DFT results

* Sn<sub>4</sub>RuMn (I422, #97): DFT (r2SCAN) mass density 8.73 g/cm3, cohesive energy E<sub>c</sub> 3.80 eV per atom, DOS at E<sub>F</sub> 0.42 per eV per atom